Computed values

When actinium phosphide [P6_3/mmc, No. 194] is calculated with r²SCAN+rVV10, the energy of the rocksalt phase relative to this phase is -261 meV atom⁻¹.